Calculated properties

1. Mo(110) (clean surface), surface Mo atom (bonded to 10 Mo, and to 3 C of the adsorbate; 0.1 Å above the adsorbate-free surface's top heavy atom) beside reacted hexafluorobutadiene (split into C4F4 (on Mo) and 2 × F (on Mo)), coverage = 0.89/nm2: r2SCAN on r2SCAN+rVV10 geometries (remark: other products may be lower) Bader effective charge of molybdenum in the ground state 0.35 e, atoms-in-molecules (AIM) charge on Mo with the core vacancy present and its charge counted -0.11 e